DFT results

| formula | space group | functional | energy of mixing from Cu4Mg2SiGeS8 and Cu4Mg2SiGeSe8 in the Amm2 structure [meV/atom] |
|---|---|---|---|
| Cu4Mg2SiGeSe3S5 | Cm, no. 8 | HSE06 hybrid DFT | 5.480 |